Calculated properties

## Ni3B (space group Cmcm), (100) surface, 5.4 Å film
LDA results
electron work function: 5.1 eV